Computed values

r²SCAN + T-matrix and Boltzmann transport predicts that the point defect $\mathrm{Ba_{C}}$ in 3C-SiC (q = +4, defect density 1×10²⁰ cm⁻³, without phonon-carrier scattering) (remark: this method missed its lab check on dopants that give free carriers) has a mean rate of pure mass-difference scattering of phonons by defects at 2 THz of 1.8 ns⁻¹, a mean rate of pure mass-difference scattering of phonons by defects at 3 THz of 17 ns⁻¹, a mean rate of pure mass-difference scattering of phonons by defects at 4 THz of 170 ns⁻¹, a mean rate of pure mass-difference scattering of phonons by defects at 6 THz of 230 ns⁻¹, a mean rate of pure mass-difference scattering of phonons by defects at 8 THz of 76 ns⁻¹ and a mean rate of pure mass-difference scattering of phonons by defects at 12 THz of 76 ns⁻¹.